First-principles data

Compound & Case & Method & Remark & Nuclear quadrupole coupling constant C_Q of ⁶⁷Zn [MHz] & EFG asymmetry parameter η \\
\hline
amorphous In-Ga-Zn-O (In:Ga:Zn = 3:1:1) & Zn atom (with a share of the trapped electrons; neighbours O at 1.95 and 2.04 Å; H at 1.68 Å; nearest metal In at 2.57 Å; 1.68 Å from the defect) at an O vacancy holding one H (charge -1; as H on metal; the missing O was bonded to 2 In and 2 Zn; nearest metals Zn at 1.7 Å, Zn at 1.9 Å, In at 2.4 Å, Zn at 2.5 Å and Ga at 3.2 Å) & r2SCAN & such values missed their lab check; a learned potential made the glass; it may ionize in a larger cell; metals trap two of the electrons, and in HSE06 such forms are almost never as stable as charge +1; includes a lasting rearrangement of the glass & -13.6 & 0.42 \\